{"compound": "C11H20N2O3", "space_group": "P1", "method": "DFT (LDA)", "remark": "doubtful: it includes the strain energy of another functional's geometry", "formation energy [eV per atom]": -0.4}
{"compound": "cristobalite-type NOP", "space_group": "I2_12_12_1", "method": "DFT (PBEsol)", "theoretical band gap [eV]": 5.1}
{"compound": "tetragonal Al5Cu3Ru", "space_group": "I-4m2", "system": "uniaxial [100] strain of +2.4%, laterally clamped", "method": "OFR2", "density of states within about 0.2 eV of the Fermi level [states/eV per atom]": 0.486}
{"compound": "monoclinic GaHg2NaSSe3", "space_group": "Cm", "method": "DFT (r2SCAN)", "hole mass (harmonic mean over directions) [m_e]": 0.294}
{"compound": "rhombohedral Al8As5PSb2", "space_group": "R3m", "system": "biaxially strained by +1% in the (11-20) plane", "method": "PET-OMat-S (machine-learned potential)", "volume [Å³ per atom]": 25}
{"compound": "monoclinic C2HgN2Se2", "space_group": "C2/m", "method": "r²SCAN+D3(BJ)", "mean electron effective mass [electron masses]": 0.71}
{"compound": "hexagonal Co2Cu3Ti3", "space_group": "P-62m", "method": "EAM (force field)", "lowest optical phonon at the zone centre (negative if imaginary) [cm⁻¹]": 53.37}
{"compound": "Cd5MgS5Te", "space_group": "P3m1", "method": "DFT (PBEsol)", "volume [Å³ per atom]": 26}